Calculated properties

[HSE06 hybrid DFT] Fe₉ZnCd₂ [Cmmm, orthorhombic] (remark: doubtful: it includes the strain energy of another functional's geometry): energy of mixing from Fe3Zn and Fe3Cd in the P4/mmm structure = 146.1 meV/atom